DFT results

HSE06 hybrid DFT predicts that the (0 0 1) surface plane of Ba<sub>2</sub>ScO<sub>4</sub> (I4/mmm) (6.6 Å film) has a N(E) within ~0.2 eV of E<sub>F</sub> of 0.708 states/eV per atom. HSE03 predicts that Pd<sub>6</sub>CuAl<sub>2</sub> (Fmmm) has a N(E) within ~0.2 eV of E<sub>F</sub> of 0.262 states/eV per atom. HSE06 hybrid DFT predicts that the (11-20) surface plane of Zr<sub>3</sub>C<sub>2</sub> (R-3m) (6.6 Å film) has a N(E) within ~0.2 eV of E<sub>F</sub> of 0.594 states/eV per atom. HSE06 hybrid DFT predicts that the (0 0 1) surface plane of Ti<sub>5</sub>Ir<sub>6</sub>Zn (Immm) (12.3 Å film) has a N(E) within ~0.2 eV of E<sub>F</sub> of 0.544 states/eV per atom. r2SCAN meta-GGA gives the (1 0 1) surface plane of Mg<sub>4</sub>FeRh<sub>5</sub> (P4/mmm) (9.0 Å film) a N(E) within ~0.2 eV of E<sub>F</sub> of 0.521 states/eV per atom, a spin polarization P close to the Fermi level of -18.50 % and a highest spin moment of any atom of 3.474 μ_B. HSE06 hybrid DFT predicts that the (1 0 0) surface plane of Ti<sub>2</sub>NbC (C2/m) (9.9 Å film) has a N(E) within ~0.2 eV of E<sub>F</sub> of 0.741 states/eV per atom. r2SCAN meta-GGA predicts that the (0 1 0) surface plane of TiNb<sub>2</sub>Mo<sub>3</sub> (Cmm2) (11.3 Å film) has a N(E) within ~0.2 eV of E<sub>F</sub> of 1.067 states/eV per atom. GGA-PBEsol gives the (1 1 0) surface plane of AgCu<sub>3</sub> (Imma) (7.9 Å film) a N(E) within ~0.2 eV of E<sub>F</sub> of 0.351 states/eV per atom.